Calculated properties

CuCoSr2P2 (P-6m2, no. 187), neutral P monovacancy (V_P) (next to 3 Cu), relative to the pure elements, supercell of 24 atoms by r2SCAN => formation energy 3.5 eV